Within PW91, a (110)-oriented film of GaP (approx. thickness 12 Å, Sb instead of the outermost P) is found to have an electron affinity of 3.70 eV.
Within r2SCAN, the (010) surface of Pb3Se2Te (C2/c) (19.8 Å film) is found to have an electron affinity of 4.16 eV.
The (11-20) facet of YAlN2 (P3m1, trigonal) (5.2 Å thin film) was studied in PBEsol, where its electron affinity equals 2.40 eV.
A 2D slab of rhombohedral Sb2Se3 (R-3m, rhombohedral) (3-layer) was studied in r2SCAN+rVV10, where its electron affinity equals 4.92 eV. In the lab, Sb2Se3 (Pnma) shows an electron affinity of 4.15 eV.
A sheet of Al2TeSe (R3m) (3 layers) was studied in HSE06@PBE (remark: doubtful), where its electron affinity equals 3.94 eV.
Within PBEsol, the (001) facet of ordered SrHf0.5Zr0.5O3 (P2_1/c, monoclinic) (11.7 Å thin film) is found to have an electron affinity of 2.15 eV.
Within PBEsol, the (11-20) facet of CsLuS2 (R-3m, rhombohedral) (4.0 Å thin film) is found to have an electron affinity of 1.89 eV.
Within HSE06@PBE, the (0001) facet of alpha-quartz SiO2 (10.9 Å thin film) is found to have an electron affinity of 4.06 eV. Experiment gives SiO2 (phase not stated) an electron affinity of 0.9 eV.